First-principles data

Q: What does r2SCAN+U give for W4V3Mn8MgO24 (No. 146)?
A: The atomic volume is 11.1 Å^3/atom.

Q: What does r2SCAN+rVV10 give for CuWNO6 (P1)?
A: The E_form is -1.24 eV atom⁻¹.

Task: estimate the r2SCAN+U result for MoTiCrAuO6 (No. 31).
Answer: crystal density 6.06 g/cm^3, energy above the convex hull of competing phases 147 meV atom⁻¹ and total density of states (TDOS) at EF 0.02 per eV per atom

Task: estimate the DFT (r2SCAN) result for Pd4Co12N3 (No. 139).
Answer: E_form 0.00 eV atom⁻¹

Task: estimate the r2SCAN+rVV10 result for Li3AlH4 (P-3m1) (no spin).
Answer: E_form -0.34 eV atom⁻¹

Q: What does hybrid DFT (HSE06) give for MoNb2O6 (No. 33)?
A: The atomic volume is 11.6 Å^3/atom.

Q: What does r2SCAN+U give for WBO4 (No. 141)?
A: The site magnetic moment (max.) is 0.49 μ_B, the μ_0M_s is 0.00 T and the energy gain of the FM state over the most stable alternative spin configuration is -43 meV per magnetic atom.

Q: What does DFT (r2SCAN) give for TiMnFe4 (F-43m)?
A: The crystal density is 7.01 g/cm^3, the energy above the convex hull of competing phases is -8 meV atom⁻¹, the cohesive energy of the solid is 4.55 eV atom⁻¹ and the total density of states (TDOS) at EF is 0.43 per eV per atom.

Task: estimate the r2SCAN+rVV10 result for Ga2PtSiS6 (No. 81).
Answer: E_form -0.68 eV atom⁻¹

Q: What does r2SCAN+DMFT at 600 K with a fixed double counting, paramagnetic give for LuMn2Al4 (I4/mmm) (double counting: fixed, bands: r2scan, kelvin: 600)?
A: The paramagnetic DMFT band gap is 0.0 eV, the maximum persistent local moment μ_loc (one Cartesian component, paramagnetic DMFT) is 1.56 μ_B and the largest DMFT instantaneous local moment m_inst along the spin quantisation axis is 2.46 μ_B.

Q: What does DFT (r2SCAN) give for NbHf2Co2N5 (No. 8)?
A: The net spin moment is 0.00 μ_B/atom.

Task: estimate the r2SCANh result for W2O5I2 (No. 12).
Answer: E_form -1.72 eV atom⁻¹

Task: estimate the DFT-PBEsol result for the (0001) surface of Hf2ZrNi9 (P-3m1) (no spin).
Answer: surface energy γ 2.13 J m-2

Q: What does DFT (r2SCAN) give for GaW (No. 12)?
A: The crystal density is 12.07 g/cm^3, the energy above the convex hull of competing phases is 84 meV atom⁻¹, the cohesive energy of the solid is 5.38 eV atom⁻¹ and the total density of states (TDOS) at EF is 0.27 per eV per atom.

Task: estimate the r2SCAN+U+rVV10 result for Ti2BiO5 (No. 12).
Answer: computed lowest direct bandgap 1.12 eV

Q: What does DFT (r2SCAN) give for CuGe3 (No. 166)?
A: The energy above the convex hull of competing phases is 41 meV atom⁻¹ and the total density of states (TDOS) at EF is 0.21 per eV per atom.

Task: estimate the hybrid DFT (HSE06) result for Na4CaCd3Zr2O10 (P-1).
Answer: net spin moment 0.00 μ_B/atom

Q: What does DFT (r2SCAN) give for CrCa3O4 (No. 47)?
A: The net spin moment is 0.00 μ_B/atom.

Task: estimate the derived from the RPA on the spins' coupling (on r2SCAN+U's orbitals) result for VMgO2 (No. 12).
Answer: energy gain of the best antiparallel spin arrangement over parallel alignment in the random phase approximation 394 meV per magnetic atom

Task: estimate the DFT (r2SCAN) result for Ru3B4 (No. 194).
Answer: net spin moment 0.00 μ_B/atom

Q: What does r2SCAN+U give for Os3CuO8 (No. 65)?
A: The crystal density is 9.91 g/cm^3 and the total density of states (TDOS) at EF is 0.334 per eV per atom.

Q: What does r2SCAN+U give for NaCe2Cl6 (P42/m)?
A: The E(lowest non-altermagnetic order) − E(lowest altermagnetic order) is -0.4 meV per magnetic atom.

Q: What does SCAN give for NbLiN2 (No. 166)?
A: The net spin moment is 0.00 μ_B/atom.

Task: estimate the r2SCAN+rVV10 result for the (10-14) surface of GeTe (R3m) (remark: may be polar).
Answer: surface energy γ 0.37 J m-2